Simulation summary

| crystal | symmetry | method | calculated band gap [eV] |
|---|---|---|---|
| NaY(SO$_4$)$_2$ | P2$_1$/m | HSE | 7.4 |
| CrBe2 | P63/mmc | HSE | 1.1 |